Formula; Symmetry; Case; Method; Remark; Result
reaction Ir(EtCp)(CO)2* → Ir(CO)2* + (EtCp)* on Ir(111) precovered with 5.6 CO per nm²; -; supercell area of 1.61 nm²; harmonic transition-state theory on rev-vdW-DF2; "this method missed its lab check on clean surfaces' barriers; may be too fast, as any rise to the separated fragments isn't counted"; "decadic logarithm of the forward rate coefficient in s⁻¹ at 200 °C 11.4; decadic logarithm of the forward rate coefficient in s⁻¹ at 300 °C 11.7; decadic logarithm of the forward rate coefficient in s⁻¹ at 400 °C 12.0"
CoAl; No. 221; He_i, at 1 bar He, assuming no compound formation; r2SCAN+rVV10 on rescaled r2SCAN geometries; "not checked against measurements; run without spin, though r2SCAN would give the crystal moments"; "base-10 logarithm of the solid solubility of helium at 100 °C in atoms per matrix atom -86.2; base-10 logarithm of the solid solubility of helium at 400 °C in atoms per matrix atom -50.5; base-10 logarithm of the solid solubility of helium at 800 °C in atoms per matrix atom -33.9"
alpha-Al2O3; No. 167; Pt_Al, charge -2, spin 1/2, about C1 symmetry, nucleus: Pt with 3 O at 2.01 to 2.12 Å, part of the defect and with the most spin; PBEsol on HSE06 geometries; "transition-metal guests' couplings missed their lab check; this charge is never the stable one; much of the isotropic part may be the PAW potential's error; the orbital term is left out, and may be large"; isotropic ¹⁹⁵Pt hyperfine coupling constant A_iso 851 MHz
cuprite (Cu2O); -; Sc_Cu; HSE; -; "shortest Sc–O bond length, q = +2 1.98 Å; distance of the Sc atom from the lattice site, charge +2 1.24 Å; shortest Sc–O bond length, q = +1 2.00 Å; distance of the Sc atom from the lattice site, charge +1 1.21 Å; shortest Sc–O bond length, q = 0 2.00 Å; distance of the Sc atom from the lattice site, charge 0 1.18 Å"
amorphous oxide of In and Zn in the atomic ratio 5:1; -; O atom (of those within 4 Å) whose 1s level changes most at an O vacancy (charge 0); r2SCAN with a full core hole; "such values missed their lab check; a learned potential made the glass; most sites may ionize in a larger cell; some sites aren't minima in HSE06; some sites include a lasting rearrangement of the glass"; "chemical shift of the O K absorption edge onset relative to the same atom with no defect (top of the range over 21 sites) 0.06 eV; site-to-site variation in the shift of the oxygen K-edge onset (1σ, 21 sites) 0.15 eV; shift in the O K-edge absorption threshold from that of the same atom with no defect, average of the 3 sites with bonds to 2 indium and 2 zinc atoms -0.12 eV; O K-edge XAS onset shift versus the same atom in the defect-free cell, averaged over 4 sites with 3 In neighbours -0.25 eV; shift in the O K-edge absorption threshold from that of the same atom with no defect, average of the 8 sites with bonds to 3 indium and 1 zinc atoms -0.19 eV; O K-edge XAS onset shift versus the same atom in the defect-free cell, averaged over 4 sites with 4 In neighbours -0.32 eV"
adsorbed HCO on Mo(321) with preadsorbed Cl at 7.2 atoms/nm²; -; supercell area of 1.11 nm²; rev-vdW-DF2; -; "shortest C–Mo bond length between adsorbate and surface 2.13 Å; shortest O–Mo bond length between adsorbate and surface 2.09 Å; length of the C–H bond in the adsorbed state 1.10 Å; length of the C–O bond in the adsorbed state 1.42 Å"
Si0.5Ge0.5(100)-(2×1), with one Cl on each dimer atom; -; "etch step (*Ge)(*Si)GeCl2 + HCl(g) → (*Ge)GeCl3 + *SiH (HCl breaking the Ge-Si back bond; once the site has reacted with 1 HCl), at the Ge that starts bonded to Cl at 2.17, Cl at 2.18, Si at 2.41 and Ge at 2.45 Å, whose 2.41 Å bond breaks, 1.22 nm² cell"; r2SCAN+rVV10; "includes the strain of a crowded layer; one random arrangement of the alloy"; "new Ge-Cl bond length in the product 2.15 Å; new Si-H bond length in the product 1.48 Å"
amorphous oxide of In and Zn in the atomic ratio 1:1; -; hydroxyl's H at interstitial H (charge +1); r²SCAN; "such values missed their lab check, which had only other elements; a learned potential made the glass; some sites aren't minima in HSE06; some sites include a lasting rearrangement of the glass"; "mean magnitude of the ²H quadrupolar coupling constant C_Q over the 6 sites whose O is bonded to 1 In and 2 Zn 0.234 MHz; site-averaged ²H quadrupolar coupling magnitude abs(C_Q) over 4 sites with the host O bonded to 3 Zn 0.202 MHz"